Simulation summary

crystal	space group	method	lowest optical phonon frequency at Γ (imaginary shown as negative) [cm⁻¹]
CrV₃ intermetallic	P4/nmm	GGA-PBEsol	61.23
Ge₆Si₃C	R3m	PET-MAD-S 1.6 (machine-learned potential)	54.68
cobalt copper arsenide (CoCuAs)	P4/nmm	MACE-MPA-0 (machine-learned potential)	50.79
CoScBC	Pmc2₁	MACE-MPA-0 (machine-learned potential)	70.10
orthorhombic perovskite GaYO₃	-	MACE-MPA-0+D3(BJ) (machine-learned potential)	107.9
Ti₄CuNi intermetallic	P4/mmm	HSE	107.5
LuOs2Ge2	I4/mmm	r²SCAN	70.69
IBrCl₂	P1̄	rVV10	42.69